First-principles data

| Formula | Symmetry | System | Theory | Remark | Result |
|---|---|---|---|---|---|
| Hf(NEtMe)4 adsorbed on bare InP(110) | - | non-dissociative adsorption, θ = 0.68 nm⁻² | ωB97M-V//r²SCAN+rVV10 | the same calculation in r2SCAN+rVV10 missed its lab check | adsorption energy (negative if bound) -2.38 eV |
| single Sc adatom on a free-standing h-BN monolayer containing a single B vacancy | - | adsorption site, 71-atom periodic sheet | HSE06+rVV10 on r²SCAN+rVV10 geometries | - | highest filled level relative to the vacuum (on the atom's side) -5.71 eV; lowest empty level relative to the vacuum (on the atom's side) -1.89 eV |
| anatase (titanium dioxide) | - | Zn substituting for Ti | r2SCAN | the spin is unsure | unpaired electrons (charge +1) 1; unpaired electrons (charge 0) 0.0; unpaired electrons (charge -2) 0.0 |
| H-terminated Si(111) with one H per top-layer Si atom | - | etch step (*Si)SiHF2 + HF(g) → *SiH + SiHF3(g) (HF breaking the last Si-Si back bond), 1.15 nm² supercell | RPBE//r²SCAN+rVV10 | not checked against measurements | adsorption energy before reaction (negative if bound) -0.05 eV; reaction energy (from the separated reactants to the separated products) -1.46 eV; reaction energy (from the separated reactants to the adsorbed products, before desorption) -1.34 eV; desorption energy of the gaseous product -0.11 eV |
| the reaction Ru(EtCp)(dmpd)* → Ru(dmpd)* + (EtCp)* on Ru(0001) precovered with 1.3 (EtCp) per nm² | - | 1.59 nm² cell, dmpd: 2,4-dimethylpentadienyl | harmonic transition-state theory on optB88-vdW//rev-vdW-DF2 | the same calculation in rev-vdW-DF2 missed its lab check on clean surfaces' barriers; DFT didn't follow the whole path; the saddle is mainly another motion than the bond's breaking; may be too fast, as any rise to the separated fragments isn't counted | log10 of the forward rate constant in s⁻¹ (200 °C) 1.3; log10 of the forward rate constant in s⁻¹ (300 °C) 3.3; log10 of the forward rate constant in s⁻¹ (400 °C) 4.7 |
| IGZO | P2/m, #10 | pair made of N substituting for O and N substituting for O, Ga and Zn ordered in rows, charge +3, spin 1/2, on the O site with 2 Ga and 2 Zn at a mean 1.99 Å and the O site with 1 Ga and 3 In at a mean 2.15 Å, about Cs symmetry, nucleus: Zn with 3 O at 1.92 to 1.94 Å, 3.22 Å from the atom with the most spin, mean of 2 alike | HSE06 | the isotropic part lacks core polarization | isotropic ⁶⁷Zn hyperfine coupling a 3.83 MHz; axial ⁶⁷Zn hyperfine coupling b (A∥ = a + 2b) 1.18 MHz |
| SF6 adsorbate on the clean (111) surface of iridium | - | non-dissociative adsorption, θ = 0.98 nm⁻² | r²SCAN+rVV10 | at best metastable, as a reacted form is lower in r2SCAN+rVV10 | shortest nonbonded distance from adsorbate F to surface Ir 3.23 Å; largest change in S-F bond length on adsorption 0.005 Å |
| Al + Xe system (two neutral atoms in free space) | - | lowest electronic state found, head-on collision, vs. center-of-mass energy | scalar-relativistic PBE0 | not checked against measurements | distance of closest approach (at 1 eV) 2.464 Å; distance of closest approach (at 3 eV) 2.138 Å; distance of closest approach (at 10 eV) 1.777 Å; distance of closest approach (at 30 eV) 1.450 Å; distance of closest approach (at 100 eV) 1.083 Å; distance of closest approach (at 300 eV) 0.803 Å |
| monoclinic (P21/c) Hf0.5Zr0.5O2 with V on 6.25% of the cation sites and N on 3.12% of the anion sites | - | stress-free, one quasi-random Hf15Zr15V2O62N2 cell | r2SCAN | - | mean static permittivity (at fixed strain) 19.8; lowest principal static permittivity (at fixed strain) 16.9; middle principal static permittivity (at fixed strain) 21.1; highest principal static permittivity (at fixed strain) 21.4 |
| bixbyite In2O3 | Ia-3 | Cr on In's site, charge +1, spin 1, on the In site with 6 O at a mean 2.19 Å, about C2 symmetry, nucleus: In with 6 O at 2.13 to 2.26 Å, 3.33 Å from the atom with the most spin, mean of 2 alike | r²SCAN on HSE06 geometries | - | net spin on the atom (in its Voronoi cell) 0.006 electrons |
| a free-standing (100) film of 8 cation layers cut from rock salt (Fm-3m) MgO | - | 2×2 cell, with 1 × (O replaced by 2 F) on each face per 35 Å² cell | r²SCAN on r²SCAN+rVV10 geometries | not checked against measurements | surface energy (mean of both faces, relative to the crystal and free HF and H2O at 0 K) 0.49 J/m2; energy relative to the bulk rock salt (Fm-3m) phase and free HF and H2O at 0 K 67.0 meV per cation; energy change from the bare film (per O replaced by 2 F, taking up HF and giving off H2O, negative if favorable) -1.328 eV; magnitude of the difference between its faces' vacuum levels 0.00 eV |
| paired Y_Zr and V_O at the 180° DW on (010) in o-ZrO2 (Pca2_1) | - | tetragonal distortion in antiphase across a Pbca-like boundary, polar layers not offset, net charge +1, pair at nonpolar parent coordinates (0, 0, 0) and (0.25, -0.25, -0.25), O site of coordination number 3, 54 Å² of boundary per pair | LDA on r²SCAN+rVV10 geometries | not checked against measurements; the defect partly reverses its neighbours; the defect changes its form as the wall passes; a layer can be half reversed, so the wall's places are only nominal; uncorrected for its images' field, which can attract the wall | binding energy to the wall (positive if they attract) -0.054 eV |
| gas-phase dissociation GeMe3(SiH3) → GeMe3 + SiH3 | - | - | B2GP-PLYP-D3(BJ)//ωB97X-D3(BJ) | not checked against measurements | bond dissociation energy at 0 K 3.16 eV |
| tantalum disilicide | P6_222, #180 | Ge substituting for Si | optB86b-vdW on r²SCAN geometries | not checked against measurements | solution energy (against bulk Ge and bulk Si) 0.43 eV |
| dissociation of SiH2N(C(CH3)(NCH(CH3)2))(CH(CH3)2)* into SiHN(C(CH3)(NCH(CH3)2))(CH(CH3)2)* and H* on the Si-terminated NiSi2(111) surface | - | - | rev-vdW-DF2 | this method missed its lab check | activation barrier from the adsorbed reactant 0.65 eV |
| amorphous Si3N4 surface terminated with 4.3 NH2 and 4.3 NH per nm² | - | etch step (*N)3Si(NH2) + HF(g) → (*N)3SiF + NH3(g) (HF replacing NH2), Si site with initial Si-N bond lengths of 1.72, 1.75, 1.77 and 1.77 Å, cleavage of the 1.72 Å bond, 1.16 nm² surface cell | transition-state theory on HSE06-D3(BJ)//r²SCAN+rVV10 with a CCSD(T) cluster correction | r2SCAN+rVV10 missed its lab check on barriers; its edge-sharing tetrahedra may be unusually reactive; one patch of a glass that a learned potential made; one site of one small amorphous model; the surface is metastable, as it has a lower form | log10 of the rate of crossing the barrier in s⁻¹ (from the gas at 1 Torr, per free site, 250 °C) -1.7; log10 of the rate of crossing the barrier in s⁻¹ (from the gas at 1 Torr, per free site, 600 °C) -0.2; log10 of the rate constant of crossing the barrier in s⁻¹ (from the adsorbed state, 25 °C) -7.5; log10 of the rate constant of crossing the barrier in s⁻¹ (from the adsorbed state, 250 °C) 1.0; log10 of the rate constant of crossing the barrier in s⁻¹ (from the adsorbed state, 600 °C) 5.4 |